| Crystal | Space group | System | Theory | Remark | Result |
|---|---|---|---|---|---|
| Al5 Mo1 | C2/c | antimony incorporated on the molybdenum sublattice, 1 in 6 | SOGGA11 | - | mean density of states in a window of roughly ±0.4 eV centred on EF 0.369 states/eV per atom |
| S4 Zr5 | I4/m | - | MACE-MPA-0 (machine-learned potential) | - | bulk modulus 86 GPa |
| Pu1 Zn2 | Fd-3m | - | PBEsol+SOC | - | total magnetic moment per atom 1.6 μ_B/atom |
| Ge2 Si1 Sn2 | Cm | phosphorus incorporated on the germanium sublattice (next to 1 Ge, 1 Si and 2 Sn), 6.25% P | r²SCAN+rVV10 | - | mean density of states in a window of roughly ±0.4 eV centred on EF 0.162 states/eV per atom |
| Au4Ga3Sb3 | P3m1 | Zn substituting for Au (site 3 of 4), 1 in 12 | AM05 | - | mean density of states in a window of roughly ±0.4 eV centred on EF 0.369 states/eV per atom |
| Al3 Ru2 | I4/mmm | platinum incorporated on the ruthenium sublattice, 1 in 10 | DFT-HSE06 | - | mean density of states in a window of roughly ±0.4 eV centred on EF 0.170 states/eV per atom |
| Mg3IrCu2 | P-3m1 | (10-10) surface, 3.8 Å film | DFT-PBEsol | - | work function φ 3.1 eV |
| 4H-SiC | - | arsenic incorporated on the silicon sublattice (site 2 of 2), 1 in 16 | DFT-r2SCAN | - | substitution energy E_sub 3.8 eV |
| LaSc3Lu4S12 | Pm | - | DFT-r2SCAN | - | harmonic mean of the directional hole effective masses 0.596 m₀; mixing energy relative to LaLuS3 and ScLuS3 in the Pnma structure 13.47 meV/atom |
| Ge1 Sc1(101) surface | I41/amd | 7.6 Å film | DFT-r2SCAN | - | mean density of states in a window of roughly ±0.2 eV centred on EF 0.611 states/eV per atom |
| Ca2Cu3O5 | Cmmm | Ba substituting for Ca, 1 in 8 | DFT-HSE06 | - | substitution energy E_sub 1.0 eV |
| Ba2 Mn1 O3 | C2/c | rubidium incorporated on the barium sublattice (site 2 of 2), 1 in 8 | HISS | not the ground state; doubtful | calculated largest energy gap near the Fermi level 2.569 eV |